LaTaNbRu3 intermetallic in I4/mmm / DFT (PBEsol) (remark: doubtful: the cell and its end members may not have kept one structure) / energy of mixing ΔE_mix (reference states: LaNb2Ru3 and LaTa2Ru3, both in space group P4/mmm) 0.383 meV atom⁻¹